## monoclinic MnPtO4 (#12)
r2SCAN+D3(BJ) results
magnetic moment: 0.50 Bohr magnetons per atom

## V3S4Se2 (P3m1)
HSE06+D3(BJ) results
magnetic moment: 0.33 Bohr magnetons per atom

## tetragonal SnMoO4 (#109)
revTPSS results
magnetic moment: 0.33 Bohr magnetons per atom

## Cu2NCl (P-6m2)
r2SCAN+rVV10 results
magnetic moment: 0.05 Bohr magnetons per atom

## tetragonal CoPt4Cu3 (#139)
HSE06 results
magnetic moment: 0.00 Bohr magnetons per atom

## monoclinic Co3IrNi2 (#10)
optB88-vdW+SOC results
magnetic moment: 1.04 Bohr magnetons per atom

## tetragonal MnIrCoAl (#131)
PBEsol results
magnetic moment: 1.00 Bohr magnetons per atom

## NbMo2Se4Te2 (P3m1)
r2SCAN+D3(BJ) results
magnetic moment: 0.10 Bohr magnetons per atom

## rhombohedral Ba3Cr2O8 (#166), under biaxial strain of +0.75% in the (10-10) plane
PBEsol results
magnetic moment: 0.15 Bohr magnetons per atom

## FeCoZn (P63/mmc)
TM results
magnetic moment: 1.24 Bohr magnetons per atom

## rhombohedral KPrS2 (#166), under biaxial strain of +0.8% in the (0001) plane
PBEsol results
magnetic moment: 0.50 Bohr magnetons per atom

## CoNi4Al5 (P3m1), -3.6% biaxial strain in the (0001) plane
r2SCAN results
magnetic moment: 0.19 Bohr magnetons per atom

## trigonal VSeTe (#164), lattice fixed to that of MoSeTe
HSE06+D3(BJ) results
magnetic moment: 0.35 Bohr magnetons per atom

## tetragonal Fe7Pt2Ni5 (#123)
r2SCAN results
magnetic moment: 1.74 Bohr magnetons per atom

## Fe2Mo (P63/mmc), +1.5% biaxial strain in the (11-20) plane
PBEsol results
remark: doubtful
magnetic moment: 0.41 Bohr magnetons per atom

## trigonal CuCoRhF6 (#149), ↑↑ spin arrangement
CAM-B3LYP results
magnetic moment: 0.33 Bohr magnetons per atom

## hexagonal TiCo7 (#187)
PBEsol+SOC results
remark: doubtful
magnetic moment: 1.02 Bohr magnetons per atom

## L12 VPd3, ε = +4.5% along [001], all other strain components zero
BEEF-vdW results
magnetic moment: 0.36 Bohr magnetons per atom

## cubic TaNi (#221), lattice fixed to that of TaCu
r2SCAN results
magnetic moment: 0.43 Bohr magnetons per atom

## rhombohedral KNdSe2 (#166)
HSE06 results
remark: not the ground state
magnetic moment: 0.75 Bohr magnetons per atom

## VReFe4 (F-43m)
LDA (VWN) results
magnetic moment: 0.72 Bohr magnetons per atom

## CoCu3 (Cmmm)
r2SCAN results
magnetic moment: 0.47 Bohr magnetons per atom

## trigonal KMnVF6 (#149), under biaxial strain of -3% in the (0001) plane
SCAN0 results
magnetic moment: 0.78 Bohr magnetons per atom

## triclinic Mg2MnN3 (#2), ε_[001] = -1%, uniaxial
HSE06 results
magnetic moment: 0.00 Bohr magnetons per atom

## monoclinic Ni5Ge (#12), +2% equibiaxial strain in (100), other strain components zero
r2SCAN results
magnetic moment: 0.31 Bohr magnetons per atom

## tetragonal Zr4CrC2N3 (#107)
r2SCAN results
remark: not the ground state
magnetic moment: 0.27 Bohr magnetons per atom

## tetragonal La2CrAlO6 (#123)
r2SCAN results
remark: not the ground state
magnetic moment: 0.30 Bohr magnetons per atom

## hexagonal Fe6BSi2 (#189), under biaxial strain of -1.5% in the (0001) plane
r2SCAN results
magnetic moment: 1.48 Bohr magnetons per atom

## Ti4Nb4Mo4CoCu3 (P-43m)
HISS results
magnetic moment: 0.13 Bohr magnetons per atom

## orthorhombic WMoIr2Co4 (#38)
optB88-vdW results
magnetic moment: 0.16 Bohr magnetons per atom

## orthorhombic Zr2FeCo2 (#71)
r2SCAN results
magnetic moment: 0.65 Bohr magnetons per atom

## tetragonal RuFe2ZnC (#123), at 10 GPa
PBEsol results
magnetic moment: 0.72 Bohr magnetons per atom